formula; theory; remark; hopping barrier along the step's foot [eV]; Ehrlich-Schwoebel barrier by a hop (descent saddle less terrace saddle) [eV]; Ehrlich-Schwoebel barrier by exchange (descent saddle less terrace saddle) [eV]
isolated Ni adatom at the A-type step (square microfacet) of Ti(0001); DFT-PBEsol; the same calculation in r2SCAN+rVV10 missed its lab check on barriers; 0.376; 1.145; 0.220